{"compound": "hydroxylated α-cristobalite SiO2(101) (single silanols, 4.9 OH/nm²)", "system": "band of the torsion of OH bonded to Si (one mode per cell) at the reacting site after the step Hf-O-H* + HfCl4 → Hf-O-HfCl3* + HCl (earlier: HfCl4 binds at O-H and loses Cl as HCl, then H2O replaces the grafted group's Cl with OH, releasing HCl (three times)), cell area 1.6 nm²", "method": "r2SCAN+rVV10", "remark": "the product may have lower forms; less sure, as it couples to atoms that were held", "share of the named motion in the band [%]": 49}